DFT results

| Compound | Symmetry | experiment | Functional | Formation energy [eV per atom] |
|---|---|---|---|---|
| HfCrCa₂O₆ | No. 14 | - | r²SCAN+U | -3.2 |
| In₄AuPd₅ | No. 123 | - | r2SCAN | -0.5 |
| Co₄ZnCu₃O₁₂ | No. 204 | - | r²SCAN+U | -0.9 |
| Cs₃SiS₃ | No. 12 | - | r²SCAN+rVV10 | -1.4 |
| VFrTe₂ | No. 15 | - | r²SCAN+rVV10 | -0.8 |
| InAuPd₂Sc₄ | No. 166 | - | r2SCAN | -0.8 |
| CsVP2O7 | P21/c | - | r²SCAN+U | -2.6 |
| SiB₆ | No. 166 | SiB6 (phase not stated): formation enthalpy -122 kJ/mol | r2SCAN | 0.0 |
| Sr₆P₂NCl₃ | No. 12 | - | r²SCAN+rVV10 | -1.9 |
| NiZr₂N | No. 63 | - | r2SCAN | -1.1 |
| Ni12Al3Sb | P4/mmm | - | r2SCAN | -0.3 |
| PbTl₂SiO₄ | No. 31 | - | r²SCAN+rVV10 | -1.7 |
| FeCu₂Ba₂O₆ | No. 12 | - | r²SCAN+U | -1.7 |
| C₁₀H₅BrO₃ | No. 2 | - | r²SCAN+rVV10 | -0.2 |
| AlNbZrC | No. 187 | - | r2SCAN | -0.7 |
| RbFe(HPO3)2 | P63mc | - | r²SCAN+U | -1.9 |
| AgGd₂ | No. 139 | - | r2SCAN | -0.2 |
| Ga₂CuMg₅ | No. 194 | - | r2SCAN | -0.1 |
| AgCaSr | No. 62 | - | r2SCAN | -0.2 |
| PtRhRu | No. 44 | - | r2SCAN | 0.0 |
| InPd₁₄Zr | No. 123 | - | r2SCAN | -0.3 |
| Fe₄YSb₂ | No. 136 | - | r2SCAN | -0.2 |
| HfCu₂Te₂Se | No. 12 | - | r2SCAN | -0.7 |
| BiNaFr₂I₆ | No. 225 | - | r²SCAN+rVV10 | -1.2 |